According to PET-OMat-S (machine-learned potential), Nb2MnAu9 (space group P4/mmm) (remark: without LO-TO splitting) has a top optical phonon of 143 cm⁻¹.
At the LAK level, AgAl6Co5 (space group Cmmm, orthorhombic) shows a density of states within about 0.4 eV of the Fermi level of 0.350 states/eV per atom, a spin polarisation near the Fermi level of 10.67 % and a largest spin moment on one atom of 1.054 μB.
According to DFT-r2SCAN, FeO6Sb2 (space group P-31m, trigonal) has a density of states within about 0.2 eV of the Fermi level of 0.525 states/eV per atom, a spin polarisation near the Fermi level of -97.08 %, a shear modulus (Hill average) of 61.80 GPa, a Young's modulus (Hill average) of 160.6 GPa, an elastic constant C11 of 281.1 GPa and an elastic constant C12 of 152.4 GPa.
At the PET-MAD-S 1.6 (machine-learned potential) level, Mo14NbTi (space group Cmmm, orthorhombic) (uniaxial [001] strain of -1.5%) shows an energy relative to the unstrained cell of 2.517 meV/atom and a uniaxial stress, positive in tension of -3.334 GPa.